First-principles data

Crystal & Symmetry & Case & Theory & Remark & Result \\
\hline
La2ScInO6 & P21/c & at 6 GPa & PBEsol & - & volume 13.0 Å³ per atom \\
In$_2$BaB$_2$O$_7$ & Cmcm & - & r²SCAN+rVV10 & doubtful: it includes the strain energy of another functional's geometry & E$_f$ -2.44 eV/atom \\
FeSiAl & I4mm & - & LDA & - & orbital contribution to the magnetic moment of the most magnetic element 0.017 Bohr magnetons \\
ZnCd$_2$Mg$_2$Se$_5$ & Imm2 & same cell size and shape as Mg$_2$Cd$_2$ZnS$_5$ & HSE06 & - & calculated E$_{gap}$ 2.88 eV \\
Cr$_4$V$_2$C$_3$N$_3$ & P3m1 & - & HSE06 & - & E$_f$ -0.11 eV/atom \\
CuY & Cmcm & same cell size and shape as YAu & r2SCAN & - & average nearest-neighbor distance 2.842 Å; ⟨d$_{NN}$⟩ (Cu site, 9-fold coordination) 2.986 Å \\
WNb$_2$TaSe$_8$ & P$\bar{6}$m2 & - & rev-vdW-DF2 & - & electronic DOS in a window of about ±0.4 eV centered on the Fermi energy 0.582 states/eV per atom \\
GaInAs$_2$ & Pmm2 & - & PBEsol & - & volume 20.6 Å³ per atom \\
CoAu3 & I4/mmm & - & PBEsol & not the ground state & magnetic moment per atom 0.45 μB/atom \\
Ga2SSeTe & Cm & - & GW (G0W0 from HSE06) & - & calculated E$_{gap}$ 2.05 eV \\
monoclinic Rb4TeSSe4 & Cm, monoclinic & +2.4% (100) biaxial strain & HSE06 & - & unit-cell edge length a 10.94 Å; unit-cell parameter b 8.122 Å; c lattice constant 8.324 Å; volumetric mass density 3.672 g/cc; average nearest-neighbor distance 2.811 Å; min. Te–1NN distance 2.540 Å \\
InPd$_2$La$_2$ & P4/mbm & - & r2SCAN & - & C$_{33}$ 107.1 GPa; C$_{44}$ 35.13 GPa; Poisson's ratio (Voigt–Reuss–Hill average) 0.333; polycrystalline longitudinal sound velocity 3.734 km/s; polycrystalline transverse sound velocity 1.868 km/s; θ$_D$ from elastic constants 213.7 K \\